Computed values

With HSE06+D3(BJ), we obtain for GaAlSb2S6 (space group R3m) a computed electronic band gap of 0.82 eV. Calculations on Cs2AgRhF6 (space group Fm-3m) with HSE06 hybrid DFT yield a computed electronic band gap of 3.52 eV. With r2SCAN meta-GGA, we obtain for Fe6ZnSi (space group P4/mmm) (same cell size and shape as Fe6SnSi) (remark: doubtful: it relaxed to a cell whose proportions differ from the given one's by over 8%; without LO-TO splitting) a highest optical phonon frequency at Γ of 308 cm⁻¹. With SCAN+rVV10, we obtain for Li3ReO4 (space group I-42m) (at 5 GPa) a cell volume per atom of 9.8 Å^3/atom.